Ni in Fm$\bar{3}$m, Ag solute atom at the (111) surface, surface: vicinal (332) (unreconstructed), step: B (close-packed, triangular microfacet), terrace width: 11.3 Å, line density: 1 Ag/7.3 Å of step, site: substitutional Ag_Ni in the step edge by r2SCAN+rVV10 on rescaled PBEsol geometries => magnetic moment of Ag 0.0 μB